formula	space group	functional	result
Zr5Ti7O24	No. 3	DFT-r2SCAN	hole effective mass at 31° from the normal to the bc plane 1.8 mₑ; hole effective mass at 13° from [10−1] 2.1 mₑ; effective hole mass parallel to b 2.7 mₑ
CoMn2O6	No. 162	DFT-HSE06	largest unsigned sphere-projected magnetic moment among manganese sites 2.68 μB; largest unsigned sphere-projected magnetic moment among cobalt sites 1.12 μB